{"formula": "tetragonal CaVO3", "sg": "P4mm", "xc": "HSE06", "volume [Å³ per atom]": 12.3}
{"formula": "tetragonal Ba4Sb2S", "sg": "I-42d", "xc": "r2SCAN+rVV10", "volume [Å³ per atom]": 38.0}